First-principles data

Q: What does r2SCAN+rVV10 give for a loss peak (mostly the O-H stretch of OH bonded to Si) in the infrared difference spectrum (after less before, reacting groups only, field normal to the surface, 20 cm-1 line width) of the step O-H* + InMe3 → O-InMe2* + CH4 on α-cristobalite SiO2(101) with 4.9 single silanols per nm² (1.6 nm² cell) (remark: not checked against measurements; the product may have lower forms)?
A: The infrared intensity lost (per cell, as that of one line of the same height) is 8.9 km/mol.